DFT results

compound	system	theory	silicon–silicon distance in the transition structure (bond being broken) [Å]	TS imaginary mode frequency with a frozen slab (absolute value) [cm^-1]	net Bader charge of the adsorbate at the transition state [e]	E$_{ZPE}$(TS) − E$_{ZPE}$(IS) [eV]
splitting of surface-bound Si$_2$H$_6$ into 2 surface-bound SiH$_3$ fragments on ruthenium(10$\bar{1}$5) with a pre-existing silicon coverage of 5.9 atoms per nm²	surface cell area 1.35 nm²	rev-vdW-DF2	3.01	146	0.23	-0.01